Calculated properties

alpha-Al2O3 (space group R-3c), interstitial C, in the lowest form on its migration path
functional: DFT (PBEsol)
remark: not checked against measurements
lowest principal value of the elastic dipole (positive if it expands the crystal) (charge -2, Fermi level at the valence band top): 4.0 eV
middle principal value of the elastic dipole (positive if it expands the crystal) (charge -2, Fermi level at the valence band top): 30.6 eV
highest principal value of the elastic dipole (positive if it expands the crystal) (charge -2, Fermi level at the valence band top): 35.6 eV

t-Hf0.5Zr0.5O2 (001) slab in vacuum (P42/nmc, 6 cation layers), indices defined for lattice constants 3.6, 3.6, 5.2 Å, hafnium and zirconium occupying alternate planes, double-sided adsorption with 2 H2O per side in a 26 Å² cell
functional: one-shot HSE06 on r2SCAN+rVV10 orbitals and geometries
remark: not checked against measurements; it may have no barrier to the lower form; only metastable
energy relative to the bulk monoclinic (P21/c) phase and free H2O at 0 K: 108.8 meV per cation

In-Zn-O in the amorphous phase (In:Zn at. ratio 1:5), Zn atom (neighbours O at 1.93, 1.96 and 2.00 Å; H at 1.72 Å; nearest metal Zn at 2.65 Å; 1.72 Å from the defect) at interstitial H (charge -1; as H on metal; nearest metals Zn at 1.7 Å, Zn at 1.9 Å, Zn at 2.3 Å, Zn at 2.6 Å and Zn at 3.1 Å)
functional: r2SCAN meta-GGA
remark: not checked against measurements; a learned potential made the glass; usually not the lowest form at this charge; without the cell's charged background, about 0.2 eV higher per unit of positive charge; with the core hole its sign may differ
initial-state Zn 1s binding-energy shift (relative to its element's mean in the defect-free film): 0.61 eV
initial-state Zn 1s binding-energy shift (relative to the same atom without the defect): 0.33 eV

SiOCH, modeled as methylated amorphous SiO2 with 2.8 Si-CH3 and 1.4 OH per nm², TiBr4 adsorbed, 1.45 nm² surface unit cell
functional: transition-state theory on r2SCAN+rVV10
remark: not checked against measurements; one patch of a glass that a learned potential made; the slab may have a lower form
Arrhenius activation energy of molecular desorption (250 °C): 0.46 eV
log10 of the prefactor of molecular desorption in s⁻¹ (250 °C): 17.5
log10 of the rate constant of molecular desorption in s⁻¹ (150 °C): 11.9
log10 of the rate constant of molecular desorption in s⁻¹ (250 °C): 13.0

Ru (space group P6_3/mmc, hexagonal), freestanding 0.95-nm-thick (11-20)-oriented thin film, 7 monolayers, 300 K, transport along [0001]
functional: PBEsol on rescaled r2SCAN geometries
remark: not checked against measurements; functionals differ widely on its moments
ballistic conductance per width (Fermi level shifted by -0.2 eV): 16.6 G₀/nm
ballistic conductance per width (Fermi level shifted by -0.1 eV): 16.1 G₀/nm
ballistic conductance per width (Fermi level shifted by +0.1 eV): 13.8 G₀/nm
ballistic conductance per width (Fermi level shifted by +0.2 eV): 14.5 G₀/nm

amorphous InGaZnO4 (cooled at 270 K/ps), In atom (bonded to 6 O; 3.88 Å from the defect) at an O vacancy (charge +2; the missing O was bonded to 1 In, 1 Ga and 1 Zn; nearest metals In at 2.6 Å, Zn at 2.7 Å, Zn at 2.8 Å, Ga at 2.9 Å and In at 3.1 Å)
functional: r2SCAN meta-GGA
remark: such values missed their lab check, which had only other elements; a learned potential made the glass; includes a lasting rearrangement of the glass
quadrupole coupling C_Q of ¹¹⁵In: 245 MHz
field-gradient asymmetry η: 0.39

Rh (space group Fm-3m, cubic), tensile loading in the [110] direction, uniaxial stress state
functional: r2SCAN meta-GGA
transverse strain (along [001], at 1% tensile strain): -0.4 %
transverse strain (along [001], at 2.5% tensile strain): -1.0 %
transverse strain (along [001], at 5% tensile strain): -2.0 %
transverse strain (along [001], at 7.5% tensile strain): -3.3 %
transverse strain (along [001], at 8.8% tensile strain): -3.9 %
transverse strain (along [001], at 10% tensile strain): -4.6 %

zinc-blende AlAs (space group F-43m, cubic), C_As defect, chemical potentials referenced to the elemental phases
functional: rev-vdW-DF2 with HSE06 band edges
remark: not checked against measurements
formation energy with Fermi level in mid gap: 1.58 eV
most stable charge with Fermi level in mid gap: -1 e